First-principles data

The (112) surface of Ba3OsON4 [I4/mcm] was studied in PET-MAD (on structures that it relaxed, not DFT), where its energy barrier for dissociating gaseous H₂O on the surface from a machine learning force field (MLFF), with structures optimised by the same model equals 0.00 eV.